According to DFT-LDA, a chlorine atom occupying a carbon lattice site (Cl$_{C}$) in C1 N1 Nb2 [P-6m2] (1/12 substitution) has an electronic DOS in a window of about ±0.4 eV centered on the Fermi energy of 0.428 states/eV per atom.

At the PBE+D3 level, an ultrathin sheet of Ga1 In5 Se6 [Cm] (2-layer-thick film) (remark: doubtful) shows a valence band maximum below the vacuum level of 5.66 eV.